Al(acac)(CH3)2 adsorbed on Al/Cu-terminated θ-CuAl2(101), acac: acetylacetonate; rev-vdW-DF2; ΔZPE_ads: -0.01 eV; net atoms-in-molecules (AIM) charge of the adsorbate: -1.37 e; ΔΦ upon adsorption (1 adsorbate per 1.88 nm²): -0.21 eV; top harmonic vibrational frequency of the adsorbed species: 3053 1/cm